Simulation summary

compound	space group	method	result
Pr5Ru19P12	P-62m, No. 189	DFT-r2SCAN	formation energy -0.9 eV per atom
Sc4CoPt2Zn	R-3m, No. 166	DFT-r2SCAN	number of electrons in occupied 3d states per Zn atom 9.9; occupied Zn 3d band centre relative to E_F -7.52 eV
Ba3Rh4Ge16	I4/mmm	DFT-r2SCAN	number of electrons in occupied 5p states per Ba atom 6.0; occupied Ba 5p band centre relative to E_F -13.65 eV; number of electrons in occupied 4d states per Rh atom 8.4; occupied Rh 4d band centre relative to E_F -2.96 eV; number of electrons in occupied 4s states per Ge atom 1.5; occupied Ge 4s band centre relative to E_F -8.37 eV
Y11Pt4Al9	Cmmm, No. 65	DFT-r2SCAN	average net Bader charge per Y atom 1.51 e; average net Bader charge per Pt atom -2.34 e; average net Bader charge per Al atom -0.81 e
FrNa2NbO4	I-42m, No. 121	DFT-r2SCAN	electron density-of-states effective mass 0.56 m0; effective DOS N_c (T = 300 K) 1.1e+19 cm⁻³; energy of the next conduction band above the lowest one 1.71 eV; hole effective mass 2.6 m0; effective hole mass for density of states calculations 7.5 m0; N_v at room temperature 5.2e+20 cm⁻³
Fe5Ni7	C2/m, No. 12	DFT-r2SCAN	modulus of rigidity 67.4 GPa; tensile modulus 181 GPa; negative ratio of transverse to axial strain 0.35; calculated density 8.60 g/cm³; inverse volume compressibility 194 GPa; universal elastic anisotropy index 3.7
Pr5C2Br9	P21/c	r²SCAN+rVV10	formation energy -1.8 eV per atom
Ba3InGa2O8	C2/m, No. 12	DFT-r2SCAN	Ga NQCC (absolute value) 11.2 MHz; frequency of the uppermost Ga NQR line 5.67 MHz